First-principles data

[LC-ωPBE-D3(BJ)/SMD//B3LYP-D4 with no outer waters] aqueous conversion of [SrCl(H2O)7]⁺ (square antiprismatic, singlet) to [SrCl(H2O)5]⁺ (octahedral, singlet), equation balanced using liquid H2O (remark: not checked against measurements): standard Gibbs free energy change at 25 °C = -2.9 kJ/mol
[transition-state theory on rev-vdW-DF2//r2SCAN+rVV10] bare W(110) surface, reaction Ru(EtCp)2 → C14H17Ru* + H* (by C-H scission; Ru(EtCp)2 = bis(ethylcyclopentadienyl)ruthenium) at a full inhibitor layer of ethanol (bound by EtOH → C2H5O* + ½ H2; 6.7 per nm²), less one molecule per cell,, in-plane cell area 1.48 nm², pressure of the gas 10 Pa (remark: not checked against measurements; the reference layer relaxed to a lower form; with estimated vibrations): Arrhenius activation energy of the reaction from the adsorbed state at 250 °C = 1.25 eV, base-10 logarithm of the unimolecular rate constant from the adsorbed state in s⁻¹ at 250 °C = 0.6, base-10 logarithm of the reverse rate coefficient in s⁻¹ at 250 °C = 7.3, log10 of the reaction probability per impingement at T = 250 °C = -13.9
[r²SCAN] TiB2 (P6/mmm), Ni migration by the vacancy mechanism, on Ti's site, paired with a vacancy of Ti (remark: not checked against measurements; an upper bound; activation energies built on it missed their lab check): activation energy for migration within the (001) plane = 4.71 eV, E_m (3D), upper bound = 8.65 eV, highest saddle-point energy for solute jumps, relative to the most stable solute–vacancy pair = 1.36 eV
[ωB97X-D3(BJ)] SiH3N(CH3)2 + N2H4 → SiH3NHNH2 + HN(CH3)2 (gas-phase protonolysis): activation entropy at 298 K and 1 bar relative to the separated reactants on the singlet surface = -178.7 J/(mol K), zero-point energy of the singlet transition state relative to the separated reactants = -2.6 kJ/mol
[PBE0-D3(BJ)] the gas-phase reaction ZrF(NMe2)3 → ZrF(NMe2)2 + NMe2 (remark: not checked against measurements): bond dissociation enthalpy at 298 K = 351.2 kJ/mol, entropy of reaction at 298 K and 1 bar = 187 J/(mol K)
[ωB97M-V//ωB97X-D3(BJ)] dissociative ionization of gaseous Al(SiH3)Cl2 to AlCl2⁺ + SiH3 + 2e⁻ by electron impact (remark: not checked against measurements): 0 K thermochemical threshold energy = 10.80 eV
[DD-PBE0 on r2SCAN+rVV10 geometries] perovskite SrTiO3 with 1 La for Sr and 1 Al for Ti in 4 formula units, lowest arrangement found, (110) film at 0% biaxial strain, space group P1 (remark: not checked against measurements; for one orientation of the dopants; its symmetry isn't settled): theoretical band-gap energy = 3.57 eV
[transition-state theory on r2SCAN+rVV10] (0001) surface of rhenium carrying 8.6 O per nm² on the terrace, etch step *ReO2 + *O → ReO3(g) (the Re is an adatom, and takes O from the terrace), 1.05 nm² supercell (remark: not checked against measurements; a higher saddle may lie on the way; the products lie above the transition state): decimal logarithm of the rate constant for surmounting the barrier (s⁻¹) at T = 25 °C = -9.3, decimal logarithm of the rate constant for surmounting the barrier (s⁻¹) at T = 250 °C = 0.4, decimal logarithm of the rate constant for surmounting the barrier (s⁻¹) at T = 600 °C = 5.6